Calculated properties

[DFT (r2SCAN)] Pt2Ge [I4/mmm, no. 139]: compression modulus = 198 GPa
[DFT (r2SCAN)] AlBi3Ag3S8 [R-3m, no. 166]: real dielectric function ε_1(633 nm) = 17, imaginary part of the dielectric function at 633 nm = 4.3
[DFT (r2SCAN)] PtV12Ge3 [Pmmm, no. 47]: net magnetic moment μ = 0.00 μB per atom
[DFT (r2SCAN)] Al2Au4Hf3 [C2/m, no. 12]: avg. Bader charge (Hf) = 1.49 e, avg. Bader charge (Au) = -1.85 e, avg. Bader charge (Al) = 1.46 e
[DFT (r2SCAN)] PrRh3B [Pm-3m]: intraband plasma frequency = 3.70 eV, rms band velocity at the Fermi level = 3.83 ×10⁵ m/s, ρ_0 × λ = 16.7 ×10⁻¹⁶ Ω m², transport spin polarization = -30 %
[r²SCAN+rVV10] AuPdBa2P2 [P-6m2, no. 187]: hyperbolic bandwidth = 0.29 eV, average interband ε₂ between 800 and 2500 nm = 11
[r²SCAN+rVV10 shifted to the HSE06 gap] Rb2Y2UTe6 [C2/m]: refractive index at 589 nm normal to the ab plane = 2.37, index of refraction at 26° to the b-axis for a wavelength of 589 nm = 2.72, refractive index at 589 nm for light polarized at 26° to a = 2.76
[DFT (r2SCAN)] Al4NiCoSc2 [Amm2, no. 38]: shear elastic modulus = 66.8 GPa, E-modulus = 168 GPa, Poisson ratio = 0.25, density = 4.16 g cm⁻³, bulk modulus −V(∂P/∂V) = 113 GPa, universal anisotropy index (5G_V/G_R + K_V/K_R − 6) = 0.63